First-principles data

the reactant complex of the gas-phase ligand exchange AlCl3 + Si2H6 → AlHCl2 + SiH3SiH2Cl (singlet) was studied in ωB97M-V//ωB97X-D3(BJ) (remark: not checked against measurements), where its 298 K enthalpy referenced to the isolated reactants equals -31.3 kJ/mol. Within binary-encounter-Bethe (BEB) theory on Hartree-Fock orbitals with an ωB97M-V threshold, gaseous GaBr3 (name: gallium tribromide) (remark: not checked against measurements) is found to have a peak electron-impact TICS of 13.8 Å² and an electron energy at the peak of the ionisation cross section of 65 eV. Within ωB97M-V without VV10//ωB97X-D3(BJ), gaseous AlCl(NH2)2 (name: diamidochloroaluminium) is found to have an electric dipole moment of 2.41 D. The reaction Si-C + H2 → Si-H + H-C of one molecule with one Si-C bond in hydrogenated amorphous silicon carbide (SiC:H) with 42% H (modelled as Si40C44H60) (at one 1.88 Å bond picked as typical, with the attacked Si bonded to 4 C, and the leaving C to 2 H and 2 Si at angles of 107°, 108° and 111° to the bond) was studied in r²SCAN on r²SCAN+rVV10 geometries (remark: the same calculation in r2SCAN+rVV10 missed its lab check on reaction energies; the glass is a bond-switching model), where its ΔE_rxn (vs. free molecule + empty glass, negative = favourable) equals 1.13 eV. The band of the symmetric N-H stretch of weakly hydrogen-bonded NH2 bonded to Al (6 modes per cell) at the reacting site before the step N-H* + MoO2Cl2 → N-MoO2Cl* + HCl on AlN(10-10) slab with a single H adsorbed on every top-layer N and a single NH2 on every top-layer Al (0.9 nm² cell) was studied in r²SCAN+rVV10, where its ⟨d⟩ of the stretching bonds equals 1.015 Å, its interatomic force constant along the bond axis, from the Cartesian Hessian equals 40.4 eV/Å² and its H···N hydrogen-bond length equals 2.23 Å. Within LDA, perovskite SrTiO3 with 1 Zn and 2 Ta both substituting for Ti per 4 formula units (lowest arrangement found, stress-free, space group P-1, pseudocubic axes a ≤ b ≤ c) (remark: the same calculation in PBEsol on the r2SCAN+rVV10 structure missed its lab check) is found to have an optical dielectric constant along the a axis of 5.18, a clamped-ion permittivity along the b axis of 5.17 and a cc component of the high-frequency dielectric tensor ε_∞ of 5.19. Within r2SCAN, F-43m InP containing 3.1×10²⁰ cm⁻³ of Si_P defects (1.56% of P sites) (periodic array of neutral dopants, at the undoped r2SCAN+rVV10 lattice) (remark: not checked against measurements) is found to have an average linear lattice expansion if the cell were free to relax of 0.040 %, a lattice strain Δa/a_0 normalised by the number of dopant atoms per unit volume of 1.32 Å3 and a calculated band gap change due to dopant-induced lattice strain alone of -0.007 eV. Within LDA, anatase TiO2 with 1 Ga for Ti and 1 interstitial Li in 8 formula units (lowest arrangement found, stress-free, space group P222, the ideal anatase cell's axes a ≤ b, single domain at 0 K and fixed strain) (remark: the same calculation in r2SCAN+rVV10 missed its lab check) is found to have a b-axis relative permittivity between −1 and +1 MV/cm of 58.6, an induced polarization ΔP along b at E = 1 MV/cm of 5.10 μC cm⁻² and a charged energy density for a b-axis field of 1 MV/cm of 2.51 J/cm³. Within HSE06-D3(BJ)//r²SCAN+rVV10, the reaction MoOF4 → MoOF3* + F* on amorphous Ta2O5 with 4.7 OH per nm² (1.27 nm² cell) (remark: r2SCAN+rVV10 missed its lab check on barriers; includes a surface proton's move; one patch of a glass that a learned potential made; the slab has a lower form) is found to have an activation barrier relative to the adsorbed state of 0.71 eV. A Si atom (bonded to 4 I) of intact adsorbed SiI4 on Si(100)-p(2×2) (clean, buckled dimers) (coverage 0.85 per nm²) was studied in r²SCAN ΔSCF on r²SCAN+rVV10 geometries (remark: not checked against measurements; at best metastable, as a reacted form is lower; less sure, as electrons probably drifted into a level that the hole pulls down), where its Si 2p3/2 XPS peak shift in binding energy, referenced to Si with 4 bonded I neighbours in SiI4 vapour equals -1.88 eV and its final-state relaxation contribution to the Si 2p3/2 chemical shift from silicon bonded to 4 iodine atoms in the free SiI4 molecule equals -2.31 eV. Within PBEsol + Boltzmann transport with a constant mean free path, L12 ZrPt3 (Pm-3m) (r2SCAN structure) (remark: the same calculation in r2SCAN missed its lab check; the mean Hall coefficient's sign depends on the scattering that is assumed) is found to have a normal Hall coefficient at 295 K (low field, negative for n-type conduction) of -31.7 ×10⁻¹⁰ m³/C. gaseous RhF4 (name: rhodium tetrafluoride) was studied in ωB97M-V//ωB97X-D3(BJ), where its relative electronic energy of the doublet state (quartet = 0) equals 0.51 eV. Sr4Ti3O10 in the Ruddlesden-Popper structure with 1 substitutional Hf on the Ti sublattice per 2-formula-unit cell (stress-free, space group C2/m, the ideal Ruddlesden-Popper cell's axes a ≤ b, single domain at 0 K and fixed strain) was studied in PBEsol (remark: the same calculation in r2SCAN+rVV10 missed its lab check), where its b-axis relative permittivity between −1 and +1 MV/cm equals 132, its induced polarization ΔP along b at E = 1 MV/cm equals 11.64 μC cm⁻² and its charged energy density for a b-axis field of 1 MV/cm equals 4.66 J/cm³. The reaction C (second layer) + Si (top layer) → C (top layer) + Si (second layer) (direct exchange between the top two layers; the two bonded atoms swap places directly, with no adatom or vacancy to help) on clean Si(001)-(2×1) (2.36 nm² cell) was studied in r²SCAN+rVV10 (remark: not checked against measurements; a bare dimer is flat rather than buckled in some state), where its reaction energy ΔE equals -0.56 eV and its energy of reaction to the product, lowest-energy site found equals -0.65 eV. bulk GaN (P63mc) in which silicon occupies 6.25% of the gallium positions (impurity density 2.7×10²¹ cm⁻³) (periodic array of neutral dopants, at the undoped r2SCAN lattice, no spin-orbit coupling) was studied in TASK on r²SCAN geometries (remark: the same calculation in HSE06 missed its lab check), where its m*_opt (electrons) equals 0.621 m_e and its unscreened plasma frequency equals 2.47 eV. C adlayer on the mixed Co/Si-terminated CoSi2(110) surface (1.21 nm² cell) was studied in rev-vdW-DF2 (remark: not checked against measurements; the surface itself rearranges; at best metastable in rev-vdW-DF2), where its mean energy of formation per adsorbate from CH4(g) and H2(g) at 9.1 per nm² equals 2.52 eV.